Task: estimate the DFT (PBEsol) result for rhombohedral ZnGeN₂ (zinc germanium dinitride) (R3m, rhombohedral) (under biaxial strain of +1.6% in the (0001) plane, other dimensions fixed).
Answer: energy difference ΔE with respect to the unstrained lattice 6.944 meV per atom and direction-averaged in-plane stress σ_ip (positive for tension) 6.048 GPa

Task: estimate the PW91 result for a sheet of GeSe (-1% biaxial strain in its plane).
Answer: energy difference ΔE with respect to the unstrained lattice 1.466 meV per atom and mean in-plane 2D stress (positive = tensile) -0.586 N/m

Task: estimate the PET-OMat-S+D3(BJ) (machine-learned potential) result for trigonal S₃Se₅W₄ (P3m1, trigonal) (biaxially strained by +1% in the (0001) plane).
Answer: energy difference ΔE with respect to the unstrained lattice 2.848 meV per atom and direction-averaged in-plane stress σ_ip (positive for tension) 2.368 GPa

Q: What does MACE-MPA-0 (machine-learned potential) give for rhombohedral As₄Ga₈NP₃ (R3m, rhombohedral) (under biaxial strain of +1.5% in the (0001) plane, other dimensions fixed)?
A: The energy difference ΔE with respect to the unstrained lattice is 5.068 meV per atom and the direction-averaged in-plane stress σ_ip (positive for tension) is 2.508 GPa.